Crystal, Space group, Method, Arithmetic mean of the Voigt and Reuss shear moduli [GPa], Young's modulus E in the Hill approximation [GPa], Elastic constant C11 [GPa], Elastic constant C12 [GPa], Elastic constant C13 [GPa], Elastic constant C33 [GPa]
tetragonal Al₂AsSb, "P-4m2, tetragonal", SevenNet-l3i5 (machine-learned potential), 22.73, 60.37, 88.63, 35.65, 47.66, 87.22